Calculated properties

the gas-phase ligand exchange InCl3 + AlI3 → InCl2I + AlClI2 / ωB97X-D3(BJ) / 298 K reaction entropy at 1 bar: 18.5 J/(mol K) / zero-point energy correction to the reaction enthalpy: 0.3 kJ/mol